Calculated properties

DFT-LDA gives a (001)-oriented film of nickel monosilicide (about 8 Å thick, with Ge for the outermost Si) an electron work function of 4.8 eV.
r²SCAN predicts that the PdPtW(1 0 0) surface (space group Imm2) (5.5 Å film) has an electron work function of 4.9 eV.
GGA-PBEsol predicts that the CoFe<sub>2</sub>Mn<sub>2</sub>(1 1 0) surface (space group C2/m) (11.1 Å film) has an electron work function of 4.4 eV.
GGA-PBE gives a (100)-oriented film of ordered Sn<sub>0.5</sub>Si<sub>0.5</sub> (about 11 Å thick, with Al for the outermost Si) an electron work function of 4.2 eV.